Simulation summary

compound; space group; system; method; remark; result
Mn3Ni5; Cmmm; -; r2SCAN meta-GGA; -; "√⟨u_a²⟩ of Mn at 298 K 0.066 Å; root mean square displacement (RMSD) of Mn along the crystallographic b axis at 298 K 0.065 Å; rms displacement of Mn along c at 298 K 0.067 Å; √⟨u_a²⟩ of Ni at 298 K 0.066 Å; root mean square displacement (RMSD) of Ni along the crystallographic b axis at 298 K 0.067 Å; rms displacement of Ni along c at 298 K 0.067 Å"
AlGaLa2O6; C2/m; -; r2SCAN meta-GGA; -; "strongest IR peak position 298 cm-1; intensity of the strongest IR band 1370 km/mol; total IR intensity 9108 km/mol; highest polar LO phonon frequency 705 cm-1"
TiGeO4; I-4m2; at 600 K; r2SCAN meta-GGA; -; "upper cut-off frequency enclosing 50% of the integrated spectral thermal conductivity κ(ω) 104 cm-1; upper cut-off frequency enclosing 90% of the integrated spectral thermal conductivity κ(ω) 322 cm-1"
As2Ca2Zn; Cmc21; -; r2SCAN meta-GGA; -; formation enthalpy -1.16 eV atom⁻¹
ordered CuGa0.5Al0.5S2; I-42m; electrons in the conduction band; r²SCAN+SOC; -; "(PF/τ)_max (300 K, abs(S) ≥ 100 μV/K) 2.0 ×10¹⁰ W/(m K² s); (PF/τ)_max (600 K, abs(S) ≥ 100 μV/K) 9.0 ×10¹⁰ W/(m K² s); (PF/τ)_max (900 K, abs(S) ≥ 100 μV/K) 31 ×10¹⁰ W/(m K² s)"
CN; Pnnm; -; r2SCAN meta-GGA; -; static relative permittivity 6.5
SrCaZr2O6; Cmmm; electrons; HSE06+SOC; -; "maximum power factor divided by relaxation time at room temperature 8.1 ×10¹⁰ W/(m K² s); maximum power factor divided by relaxation time at 600 K 23 ×10¹⁰ W/(m K² s); maximum power factor divided by relaxation time at 900 K 44 ×10¹⁰ W/(m K² s)"
WNi4; I4/m; at 600 K; r2SCAN meta-GGA; "metallic, and in good metals electrons carry most of the heat; by r2SCAN, their part is 28 W/(m K) at 300 K; the lattice part leaves out scattering by electrons, so may be too high"; "phonon thermal conductivity 5.3 W/m-K; κ_L (isotopically pure) 5.5 W/m-K; lattice thermal conductivity κ_L for 100 nm grains 4.5 W/m-K; phonon thermal diffusivity 1.5 mm²/s; isochoric volumetric heat capacity 3.57 MJ/(m³ K); heat-capacity-weighted anharmonic linewidth (% of frequency) 1.5"
AlLa3MnSe7; P63; at 300 kelvin; r²SCAN+rVV10; -; "intragranular κ_lat along the a axis (grain size 100 nm) 0.77 W/m-K; κ_L along b in a single 100 nm grain 0.77 W/m-K; c-axis lattice thermal conductivity of a single 100 nm grain 1.2 W/m-K"
BCCa3Cl2N; Pnma; at 300 kelvin; r2SCAN meta-GGA; -; "upper cut-off frequency enclosing 50% of the integrated spectral thermal conductivity κ(ω) 79 cm-1; upper cut-off frequency enclosing 90% of the integrated spectral thermal conductivity κ(ω) 205 cm-1"
TaFeGe; Pnma; -; r2SCAN meta-GGA; -; "phonon contribution to the Helmholtz free energy (T = 50 K) 34 meV per atom; phonon contribution to the Helmholtz free energy (T = 100 K) 31 meV per atom; phonon contribution to the Helmholtz free energy (T = 200 K) 14 meV per atom; phonon contribution to the Helmholtz free energy (T = 298 K) -13 meV per atom; phonon contribution to the Helmholtz free energy (T = 600 K) -140 meV per atom; phonon contribution to the Helmholtz free energy (T = 1000 K) -367 meV per atom"
H2Na2Ni3O10P2; C2/m; -; r²SCAN+U; -; "one-dimensional rms displacement of Na atoms at 298 K 0.164 Å; one-dimensional rms displacement of Ni atoms at 298 K 0.075 Å; one-dimensional rms displacement of H atoms at 298 K 0.141 Å; one-dimensional rms displacement of P atoms at 298 K 0.069 Å; one-dimensional rms displacement of O atoms at 298 K 0.095 Å"